First-principles data

orthorhombic Ni2AlSb in Pmm2
functional: PET-OMat-S (machine-learned potential)
ΔEf: -0.2 eV per atom

rhombohedral AlInO3 in R32
functional: SevenNet-l3i5+D3(BJ) (machine-learned potential)
ΔEf: -2.3 eV per atom